Simulation summary

HgZn$_{3}$Te$_{4}$ in Cm; MACE-MPA-0 (machine-learned potential); V/N 32 Å^3/atom
Sr2AuZn4Ge3 in C222, K substituting for Sr, 1 in 6; r2SCAN meta-GGA; near-Fermi-level density of states (DOS, window half-width ≈ 0.4 eV) 0.296 states/eV per atom
Au2AgIn2Sn in P-4m2, Zn substituting for Au, 1 in 8; HSE06 hybrid DFT; ΔE$_{sub}$ 0.6 eV
KLi$_{6}$IrO$_{6}$ in R$\bar{3}$m, neutral vacant Li site (VLi), 28-atom cell; HSE06 hybrid DFT; near-Fermi-level density of states (DOS, window half-width ≈ 0.4 eV) 0.057 states/eV per atom; near-E$_{F}$ spin polarization -98.30 %; net magnetic moment of the simulation cell (spin only) 5 Bohr magnetons; max. atomic spin moment m$_{s}$ 1.459 Bohr magnetons